When the La-Pd-Cu compound La2Pd2Cu (space group No. 12) is calculated with DFT (r2SCAN), the Drude plasma frequency is 2.91 eV, the RMS Fermi velocity is 3.55 ×10⁵ m/s, the product of electrical resistivity ρ and carrier mean free path λ is 22.1 ×10⁻¹⁶ Ω m², the minimum plasma frequency is 2.24 eV, the largest intraband plasma frequency is 3.21 eV and the ρλ product along the best axis is 18.6 ×10⁻¹⁶ Ω m².

We ran DFT (r2SCAN) on YPd2Al9 (space group I41/amd) and found that its Drude plasma frequency is 3.45 eV, its RMS Fermi velocity is 4.41 ×10⁵ m/s, its product of electrical resistivity ρ and carrier mean free path λ is 19.8 ×10⁻¹⁶ Ω m², its minimum plasma frequency is 3.06 eV, its largest intraband plasma frequency is 4.13 eV and its ρλ product along the best axis is 15.7 ×10⁻¹⁶ Ω m².

We ran DFT (r2SCAN) on LaRhSi (lanthanum rhodium silicide) (space group No. 198) and found that its Drude plasma frequency is 2.23 eV, its RMS Fermi velocity is 3.71 ×10⁵ m/s and its product of electrical resistivity ρ and carrier mean free path λ is 37.9 ×10⁻¹⁶ Ω m².

When Ni2SbSe2 (space group No. 194) is calculated with r2SCAN+rVV10, the Drude plasma frequency is 3.20 eV, the RMS Fermi velocity is 4.19 ×10⁵ m/s, the product of electrical resistivity ρ and carrier mean free path λ is 20.8 ×10⁻¹⁶ Ω m², the minimum plasma frequency is 2.15 eV, the largest intraband plasma frequency is 3.61 eV and the ρλ product along the best axis is 16.3 ×10⁻¹⁶ Ω m².

When the Pd-Ga compound Pd3Ga2 (space group No. 139) is calculated with DFT (r2SCAN), the Drude plasma frequency is 7.09 eV, the RMS Fermi velocity is 9.54 ×10⁵ m/s, the product of electrical resistivity ρ and carrier mean free path λ is 9.44 ×10⁻¹⁶ Ω m², the minimum plasma frequency is 5.68 eV, the largest intraband plasma frequency is 7.70 eV and the ρλ product along the best axis is 7.88 ×10⁻¹⁶ Ω m².

We ran DFT (r2SCAN) on BaIn7 (space group P4/mmm) and found that its Drude plasma frequency is 4.98 eV, its RMS Fermi velocity is 9.84 ×10⁵ m/s, its product of electrical resistivity ρ and carrier mean free path λ is 21.7 ×10⁻¹⁶ Ω m², its minimum plasma frequency is 2.47 eV, its largest intraband plasma frequency is 5.84 eV and its ρλ product along the best axis is 16.4 ×10⁻¹⁶ Ω m².

We ran DFT (r2SCAN) on the Mg-Hf compound Mg5Hf3 (space group No. 123) and found that its Drude plasma frequency is 3.92 eV, its RMS Fermi velocity is 4.29 ×10⁵ m/s, its product of electrical resistivity ρ and carrier mean free path λ is 17.0 ×10⁻¹⁶ Ω m², its minimum plasma frequency is 3.25 eV, its largest intraband plasma frequency is 4.22 eV and its ρλ product along the best axis is 16.0 ×10⁻¹⁶ Ω m².

When Ba2AlGe3 (barium aluminum germanide) (space group No. 25) is calculated with DFT (r2SCAN), the Drude plasma frequency is 3.67 eV, the RMS Fermi velocity is 5.68 ×10⁵ m/s, the product of electrical resistivity ρ and carrier mean free path λ is 21.7 ×10⁻¹⁶ Ω m², the minimum plasma frequency is 2.14 eV, the largest intraband plasma frequency is 4.57 eV and the ρλ product along the best axis is 14.3 ×10⁻¹⁶ Ω m².

We ran DFT (r2SCAN) on the Pd-Cu-Ag compound PdCuAg2 (space group No. 123) and found that its Drude plasma frequency is 7.19 eV, its RMS Fermi velocity is 9.64 ×10⁵ m/s, its product of electrical resistivity ρ and carrier mean free path λ is 10.3 ×10⁻¹⁶ Ω m², its minimum plasma frequency is 6.93 eV, its largest intraband plasma frequency is 7.32 eV and its ρλ product along the best axis is 10.1 ×10⁻¹⁶ Ω m².

When Ba4Al3Ge (barium aluminum germanide) (space group No. 25) is calculated with DFT (r2SCAN), the Drude plasma frequency is 0.79 eV, the RMS Fermi velocity is 1.69 ×10⁵ m/s, the product of electrical resistivity ρ and carrier mean free path λ is 151 ×10⁻¹⁶ Ω m², the minimum plasma frequency is 0.64 eV, the largest intraband plasma frequency is 1.02 eV and the ρλ product along the best axis is 107 ×10⁻¹⁶ Ω m².

We ran r2SCAN+rVV10 on TlReOBr4 (space group No. 12) and found that its Drude plasma frequency is 2.01 eV, its RMS Fermi velocity is 7.62 ×10⁵ m/s, its product of electrical resistivity ρ and carrier mean free path λ is 92.9 ×10⁻¹⁶ Ω m², its minimum plasma frequency is 0.09 eV, its largest intraband plasma frequency is 3.47 eV and its ρλ product along the best axis is 31.0 ×10⁻¹⁶ Ω m².

When the La-Ni-Cu-Al compound LaNiCu2Al4 (space group No. 166) is calculated with DFT (r2SCAN), the Drude plasma frequency is 4.94 eV, the RMS Fermi velocity is 6.59 ×10⁵ m/s, the product of electrical resistivity ρ and carrier mean free path λ is 13.7 ×10⁻¹⁶ Ω m², the minimum plasma frequency is 2.95 eV, the largest intraband plasma frequency is 5.68 eV and the ρλ product along the best axis is 10.7 ×10⁻¹⁶ Ω m².

We ran DFT (r2SCAN) on the Hf-Co-Pt compound Hf8Co2Pt (space group No. 12) and found that its Drude plasma frequency is 1.86 eV, its RMS Fermi velocity is 2.18 ×10⁵ m/s, its product of electrical resistivity ρ and carrier mean free path λ is 37.5 ×10⁻¹⁶ Ω m², its minimum plasma frequency is 1.74 eV, its largest intraband plasma frequency is 2.06 eV and its ρλ product along the best axis is 32.4 ×10⁻¹⁶ Ω m².

When Sc2Ir5SiB2 (space group No. 127) is calculated with DFT (r2SCAN), the Drude plasma frequency is 3.26 eV, the RMS Fermi velocity is 4.72 ×10⁵ m/s, the product of electrical resistivity ρ and carrier mean free path λ is 22.9 ×10⁻¹⁶ Ω m², the minimum plasma frequency is 1.91 eV, the largest intraband plasma frequency is 4.96 eV and the ρλ product along the best axis is 9.84 ×10⁻¹⁶ Ω m².

When the Ba-Mg-In compound Ba3Mg2In4 (space group No. 12) is calculated with DFT (r2SCAN), the Drude plasma frequency is 2.31 eV, the RMS Fermi velocity is 3.22 ×10⁵ m/s, the product of electrical resistivity ρ and carrier mean free path λ is 35.3 ×10⁻¹⁶ Ω m², the minimum plasma frequency is 1.74 eV, the largest intraband plasma frequency is 2.76 eV and the ρλ product along the best axis is 24.9 ×10⁻¹⁶ Ω m².

We ran DFT (r2SCAN) on Ca2TlN (calcium thallium nitride) (space group No. 63) and found that its Drude plasma frequency is 3.05 eV, its RMS Fermi velocity is 5.07 ×10⁵ m/s, its product of electrical resistivity ρ and carrier mean free path λ is 29.3 ×10⁻¹⁶ Ω m², its minimum plasma frequency is 0.52 eV, its largest intraband plasma frequency is 4.25 eV and its ρλ product along the best axis is 15.5 ×10⁻¹⁶ Ω m².